Simulation summary

When the reaction Mo(CO)6 → Mo(CO)5* + CO at a full inhibitor layer of acetic acid (bound by AcOH + OH* → C2H3O2* + H2O; 3.4 per nm²), less one molecule per cell, on amorphous SiO2 with 4.1 OH per nm² (1.45 nm² cell, gas at 10 Pa) is calculated with transition-state theory on optB88-vdW//r²SCAN+rVV10 (remark: not checked against measurements; one patch of a glass that a learned potential made; the slab has a lower form; with estimated vibrations), the Arrhenius activation energy of the reaction from the adsorbed state (250 °C) is 1.27 eV, the log10 of the rate constant of the reaction from the adsorbed state in s⁻¹ (250 °C) is 0.9, the log10 of the reverse rate constant in s⁻¹ (250 °C) is 9.8, the Arrhenius activation energy of desorption of the gaseous product (250 °C) is 0.16 eV, the log10 of the rate constant of desorption of the gaseous product in s⁻¹ (250 °C) is 12.0 and the log10 of the reaction probability per collision (250 °C) is -9.1.